Compound & Space group & Case & Method & Remark & Result \\
\hline
aluminium vanadate & Cmcm, No. 63 & (1 1 0) slab, 9.1 Å thick film & DFT (PBEsol) & - & E$_{vac}$ − E$_{VBM}$ 7.76 eV \\
SrAu$_2$Sn$_2$ & P2$_1$/m, No. 11 & (0 1 0) slab, 9.2 Å thick film & r2SCAN meta-GGA & doubtful: the cells may differ in a second way, such as a distortion that only some of them made, so their differences needn't come from the stated change & E$_{vac}$ − E$_F$ 3.92 eV \\
CaAu$_2$Al & Pnma, No. 62 & (1 0 0) slab, 7.5 Å thick film & vdW-DF2 & doubtful: it includes the strain energy of another functional's geometry & surface energy σ 0.77 J/m² \\
MnPd$_4$ & I4/m, No. 87 & (1 1 0) slab, 4.3 Å thick film & HSE06 hybrid DFT & not the ground state; doubtful: it includes the strain energy of another functional's geometry & surface energy σ 1.63 J/m² \\
In$_3$GaP$_2$Sb$_2$ & R3m, No. 160 & (11$\bar{2}$0) slab, 6.5 Å thick film & PET-MAD-S 1.6 (machine-learned potential) & - & surface energy σ 0.58 J/m² \\
VMo$_3$ & Immm, No. 71 & (0 1 0) slab, 6.5 Å thick film & r2SCAN meta-GGA & doubtful & electronic DOS in a window of about ±0.2 eV centered on the Fermi energy 1.079 states/eV per atom \\
Na$_4$UO$_5$ & I4/m, No. 87 & (0 0 1) slab, 9.2 Å thick film & TASK & - & E$_{vac}$ − E$_{VBM}$ 3.82 eV \\
La5P4S & I4/mmm & - & r2SCAN+SOC & doubtful: it includes the strain energy of another functional's geometry & formation enthalpy -1.99 eV atom⁻¹ \\
PtNi$_2$Te$_3$Se$_2$S & P1, No. 1 & - & r2SCAN+rVV10 & - & formation enthalpy -0.33 eV atom⁻¹ \\
NbSiSb & P4/nmm, No. 129 & (1 0 0) slab, 5.4 Å thick film & r2SCAN meta-GGA & - & surface energy σ 1.77 J/m² \\
Ta2Co & I4/mcm & Sb substituting for Ta, 1 in 16 & PET-MAD-S 1.6 (machine-learned potential) & - & substitution energy E$_{sub}$ 0.55 eV \\
Bi$_3$Te$_2$Se & P$\bar{3}$m1, No. 164 & neutral Te-site vacancy (site 2 of 2), 36-atom cell, chemical potentials of the pure elements & BEEF-vdW & doubtful: it includes the strain energy of another functional's geometry & formation enthalpy 1.40 eV \\